First-principles data

Crystal & Case & Theory & Remark & Result \\
\hline
amorphous phase of Si$_{4}$O$_{5}$N$_{2}$ & reaction Si-N + H2O → Si-OH + H-N of one molecule with one Si-N bond, at one 1.73 Å bond picked as typical, with the attacked Si bonded to 2 O and 2 N, and the leaving N to 3 Si at angles of 107° and 129° to the bond, in the product & r2SCAN+rVV10 & a learned potential made the glass; the attacked bond doesn't fully break & Bader charge on the attacked Si atom 3.20 e; Bader charge q(N) of the leaving atom -2.05 e; q$_{Bader}$(O of the molecule) -1.43 e; QTAIM charge of the transferred H atom 0.49 e \\
hydrogenated amorphous silicon nitride (SiN:H) with 20% H (modelled as Si44N62H26) & reaction Si-N + H2O → Si-OH + H-N of one molecule with one Si-N bond, at one 1.8 Å bond picked as typical, with the attacked Si bonded to 4 N, and the leaving N to 3 Si at angles of 113° and 140° to the bond, before the molecule comes & r2SCAN+rVV10 & the glass is a bond-switching model & Bader charge on the attacked Si atom 3.08 e; Bader charge q(N) of the leaving atom -2.30 e \\